First-principles data

formula & system & functional & remark & infrared intensity per cell for polarization perpendicular to the surface [km/mol] \\
\hline
α-cristobalite SiO2(101) with 4.9 single silanols per nm² & band of the Si-O stretch of O bonded to Al and Si (mixed with the Al-O stretch of O bonded to Al and Si; one mode per cell) at the reacting site after the step O-SiMe3* + AlMe3 → O-AlMe2* + SiMe4 (earlier: SiMe3(NMe2) binds at O-H and loses NMe2 as HNMe2), 1.6 nm² cell & r2SCAN+rVV10 & not checked against measurements; the product may have lower forms & 180 \\